Crystal & Symmetry & System & Method & Result \\
\hline
Zn4S3O & P3m1, #156 & -1% biaxial strain in the (0001) plane & PBE+D3(BJ) & energy relative to the unstrained cell 1.697 meV/atom; mean in-plane stress, positive in tension -1.308 GPa \\
polar orthorhombic ZrO2 & - & +1.6% uniaxial strain along [001], other dimensions held & MACE-MPA-0 (machine-learned potential) & energy relative to the unstrained cell 3.507 meV/atom; uniaxial stress, positive in tension 5.894 GPa \\
Al2Se3 (aluminum selenide) & P-3m1, #164 & +1.6% uniaxial strain along [1-100] & PBE+D3(BJ) & energy relative to the unstrained cell 1.969 meV/atom; uniaxial stress, positive in tension 1.872 GPa \\
MgZn3O4 (magnesium zinc oxide) & P3m1, #156 & +3% uniaxial strain along [0001] & rigid-ion Morse (force field) & energy relative to the unstrained cell 3.199 meV/atom; uniaxial stress, positive in tension 3.162 GPa \\
Ga3NPAs & Cm & +2% biaxial strain in the (001) plane, other dimensions held & PET-MAD-S 1.6 (machine-learned potential) & energy relative to the unstrained cell 9.631 meV/atom; mean in-plane stress, positive in tension 4.144 GPa \\
MgZn2O3 & P3m1 & -1.5% biaxial strain in the (10-10) plane & rigid-ion Morse (force field) & energy relative to the unstrained cell 2.255 meV/atom; mean in-plane stress, positive in tension -2.022 GPa \\
GeSi3 & P2/m, #10 & +1.6% biaxial strain in the (001) plane & PET-MAD-S 1.6 (machine-learned potential) & energy relative to the unstrained cell 6.020 meV/atom; mean in-plane stress, positive in tension 2.841 GPa \\
Ag2V3S6Te & P-62m, #189 & -1.2% uniaxial strain along [1-100] & PET-OMat-S (machine-learned potential) & energy relative to the unstrained cell 0.985 meV/atom; uniaxial stress, positive in tension -1.431 GPa \\
B2NAs & P-4m2, #115 & -1.5% uniaxial strain along [001] & PBE & energy relative to the unstrained cell 2.720 meV/atom; uniaxial stress, positive in tension -5.848 GPa \\
GeSe & - & sheet, +1.5% biaxial strain in its plane & PBEsol & energy relative to the unstrained cell 3.192 meV/atom; mean in-plane stress, positive in tension 0.951 N/m \\
α-WO3 & P4/nmm, #129 & -1.6% biaxial strain in the (001) plane & PET-MAD-S 1.6 (machine-learned potential) & energy relative to the unstrained cell 8.561 meV/atom; mean in-plane stress, positive in tension -6.142 GPa \\
intermetallic PdNi7 & Pmmm, #47 & +1.5% biaxial strain in the (001) plane, other dimensions held & SevenNet-0 (machine-learned potential) & energy relative to the unstrained cell 7.711 meV/atom; mean in-plane stress, positive in tension 6.872 GPa \\